Calculations on Br_{S} in orthorhombic YScS3 [Pnma] with the study of a defect in HSE06 (in r²SCAN+rVV10's lattice) yield a Br's donor level below the conduction-band bottom, by HSE06 of 0.10 eV and a defect's deepest level by HSE06, from the nearer band edge of 0.10 eV.